Calculated properties

Cd4SnS5 (space group I4/mmm), at 2 GPa by r²SCAN -> change in volume -2.516 %
InAl2N3 (space group I-4m2), at 10 GPa by r²SCAN -> change in volume -4.767 %
TiF (space group No. 166), at 1.5 gigapascals by r²SCAN+D3(BJ) -> change in volume -2.181 %
InAlN2 (space group No. 156), at 6 gigapascals by r²SCAN -> change in volume -3.287 %
La2MgZnN (space group No. 123), at 1.5 gigapascals by GGA-PBEsol -> change in volume -1.989 %
ZrSnSSe3 (space group No. 156), at 1.5 gigapascals by HSE06+D3 -> change in volume -5.801 %
P (space group R-3m), at 2 GPa by HSE06+D3 -> change in volume -21.59 %
FeIr2Rh (space group No. 119), at 4 gigapascals by r²SCAN -> change in volume -1.330 %
Na4Be4AsP3 (space group I4mm), at 6 GPa by r²SCAN -> change in volume -8.760 %
Ba2CoAgC (space group P4/mmm), at 6 GPa by r²SCAN -> change in volume -9.125 %
Be2CuAlTe4 (space group No. 121), at 1.5 gigapascals by r²SCAN -> change in volume -2.424 %
Al5P4As (space group No. 82), at 0.5 gigapascals by r²SCAN -> change in volume -0.559 %
Ba2TlSbO6 (space group No. 87), at 4 gigapascals by HSE -> change in volume -2.725 %
Pb2SSe (space group I41/amd), at 3 GPa by HSE -> change in volume -4.884 %
CsZn4BiAs2 (space group No. 123), at 0.5 gigapascals by r²SCAN -> change in volume -1.459 %
MgZnS2 (space group No. 122), at 4 gigapascals by r²SCAN -> change in volume -5.104 %
Al2NP (space group No. 156), at 2.5 gigapascals by r²SCAN -> change in volume -1.942 %
Hg2ZnSe3 (space group No. 156), at 8 gigapascals by GGA-PBEsol -> change in volume -10.75 %
CaAl2C2 (space group No. 164), at 8 gigapascals by r²SCAN -> change in volume -5.282 %
ScAl2N3 (space group No. 119), at 10 gigapascals by r²SCAN -> change in volume -4.783 %
Al2PSb (space group No. 160), at 4 gigapascals by r²SCAN -> change in volume -5.092 %
GaAlBP3 (space group P3m1), at 4 GPa by r²SCAN -> change in volume -3.599 %
Li7O2Cl3 (space group I4/mmm), at 3 GPa by r²SCAN -> change in volume -5.321 %
PdNi2InSb (space group No. 156), at 10 gigapascals by r²SCAN -> change in volume -6.153 %